DFT results

| formula | symmetry | system | theory | remark | result |
|---|---|---|---|---|---|
| Ag2 Au3 In4 | P3m1, trigonal | (112̄0)-oriented surface, 9.0 Å slab | DFT (PBEsol) | - | surface energy 0.78 J/m² |
| Au1 Ga1 Se2 | Pna2₁, orthorhombic | (010)-oriented surface, 4.3 Å slab | DFT (r2SCAN) | - | electron affinity 3.86 eV |
| Ag1 Ca2 N1 | Cmcm, orthorhombic | - | DFT (r2SCAN) | - | volume 20.3 Å³ per atom |
| Ga1 Mo6 Si1 | Pm3̄, cubic | W on the Mo site, 1 in every 24 substituted | hybrid DFT (HSE06) | doubtful: it includes the strain energy of another functional's geometry | substitution energy 0.33 eV |
| Co2 Mo2 Ru3 | P3m1, trigonal | - | AM05 | doubtful | density of states within about 0.4 eV of the Fermi level 1.065 states/eV per atom; spin polarisation near the Fermi level -3.05 %; largest spin moment on one atom 1.508 μB |
| A15 V₃Al | - | As on the Al site, doped with 25% arsenic | hybrid DFT (HSE06) | - | density of states within about 0.4 eV of the Fermi level 0.721 states/eV per atom; spin polarisation near the Fermi level -39.73 %; net spin moment of the cell 5.877 μB; largest spin moment on one atom 0.380 μB |
| Ge1 Hf2 Mn3 | R3̄m, rhombohedral | neutral Hf monovacancy, 24-atom simulation cell | DFT (PBEsol) | doubtful: the cells may be in different spin or electronic states, so their differences needn't come from the stated change | spin polarisation near the Fermi level 5.89 %; net spin moment of the cell 1.202 μB; largest spin moment on one atom 0.573 μB |
| Ga4BP4Sb | - | (11-20) film, about 8 Å thick (on the ordered crystal's own axes), with As for the outermost P | hybrid DFT (HSE06) | - | theoretical smallest direct gap 1.137 eV |
| GeSi6C | Pmm2 | Sn substituting for Si (site 1 of 6), 1 in 48 | SG4 | - | density of states within about 0.4 eV of the Fermi level 0.121 states/eV per atom |
| Al1 Cs2 F5 | P4/mmm, tetragonal | Ga on the Al site, 1 in every 4 substituted | r2SCAN+rVV10 | - | substitution energy 3.65 eV |
| B1 Sc6 Se5 | C2/m, monoclinic | neutral Se monovacancy (site 1 of 3), 36-atom simulation cell | DFT (r2SCAN) | - | density of states within about 0.4 eV of the Fermi level 0.452 states/eV per atom |
| As1 Ba1 Cu1 | P2₁3, cubic | - | AM05 | - | hole mass (harmonic mean over directions) 0.747 m_e |